Computed values

[DFT-LDA] ZrSnSe4, sheet, +1% biaxial strain in its plane: D(E) averaged from about 0.2 eV below to about 0.2 eV above EF = 0.243 states/eV per atom
[r2SCAN+rVV10] tetragonal ordered Zn0.8Hg0.2Se0.2Te0.8 (space group #107): D(E) averaged from about 0.2 eV below to about 0.2 eV above EF = 0.231 states/eV per atom
[r2SCAN meta-GGA] monoclinic Cs2PbZn2S4 (space group #12), under biaxial strain of +0.8% in the (001) plane: E_onset (α = 10 μm⁻¹) = 3.341 eV, optical reflectivity at a wavelength of 589 nm = 19.05 %, n at 589 nm = 2.549, k at 589 nm = 0.001, n at 193 nm = 1.747, k at 193 nm = 1.232
[DFT (PBEsol)] tetragonal MgAl2Ga (space group #119), at the lattice parameters of MgIn2Ga: D(E) averaged from about 0.2 eV below to about 0.2 eV above EF = 0.432 states/eV per atom, average band velocity magnitude at EF = 11.58 10⁵ m/s